Simulation summary

When a Si_Al center in alpha-alumina (R-3c) (q = 0, S = 1/2, approximately C3 symmetry) is calculated with DD-PBE0 on HSE06 geometries (remark: this charge is never the stable one), the total spin-up minus spin-down population of the Al atoms is 0.03 electrons, the total spin-up minus spin-down population of the O atoms is 0.45 electrons and the total spin-up minus spin-down population of the Si atoms is 0.52 electrons. When the C_N–V_N center in w-aluminum nitride (-1 charge state, S = 1/2, symmetry close to Cs) is calculated with r²SCAN on HSE06 geometries, the total spin-up minus spin-down population of the Al atoms is 0.72 electrons, the total spin-up minus spin-down population of the C atoms is 0.00 electrons and the total spin-up minus spin-down population of the N atoms is 0.28 electrons.